At the r2SCAN level, Ag$_2$BeSe$_4$Si (I$\bar{4}$) shows an elastic constant (C16) of 0.3 GPa. According to r2SCAN, Cd$_4$MgO$_5$ (I$\bar{4}$) has an elastic constant (C11) of 132 GPa, an elastic constant (C12) of 94.2 GPa, an elastic constant (C13) of 105 GPa, an elastic constant (C33) of 125 GPa, an elastic constant (C44) of 36.7 GPa and an elastic constant (C66) of 27.4 GPa. At the r2SCAN level, Pt4Cu3 (R3) shows an elastic constant (C11) of 323 GPa, an elastic constant (C12) of 179 GPa, an elastic constant (C13) of 167 GPa, an elastic constant (C33) of 327 GPa, an elastic constant (C44) of 58.2 GPa and an elastic constant (C14) of 19.7 GPa. According to r2SCAN, Y4SnCSb (Cmcm) has an elastic constant (C44) of 26.4 GPa, an elastic constant (C55) of 66.5 GPa and an elastic constant (C66) of 26.7 GPa. At the r2SCAN+rVV10 level, C$_2$H$_4$F$_2$O$_6$Pb$_2$S$_2$ (C2/c) shows an elastic constant (C46) of 1.7 GPa. According to r2SCAN, La$_2$Ni$_2$Si (Immm) has an elastic constant (C44) of 21.2 GPa, an elastic constant (C55) of 16.9 GPa and an elastic constant (C66) of 30.1 GPa. At the r2SCAN+rVV10 level, C22H20F4I2N4O2 (P-1) shows an elastic constant (C24) of -4.8 GPa, an elastic constant (C25) of -2.7 GPa, an elastic constant (C26) of 7.0 GPa, an elastic constant (C34) of 0.9 GPa, an elastic constant (C35) of -2.5 GPa and an elastic constant (C36) of 0.4 GPa. At the r2SCAN+rVV10 level, C6H13Cl2NO (P-1) shows an elastic constant (C11) of 29.7 GPa, an elastic constant (C12) of 5.7 GPa, an elastic constant (C13) of 8.2 GPa, an elastic constant (C22) of 20.2 GPa, an elastic constant (C23) of 8.7 GPa and an elastic constant (C33) of 26.0 GPa.